Simulation summary

the (111) MgAg₂Zn surface in Fm3̄m, no. 225 (outermost layer half a plane of Ag, subsurface Zn) was studied in r2SCAN meta-GGA, where its work function φ equals 4.22 eV.

the (100) perovskite-type TmRh₃B surface (outermost layer TmRh, subsurface Rh₂B) was studied in r2SCAN meta-GGA, where its work function φ equals 3.99 eV.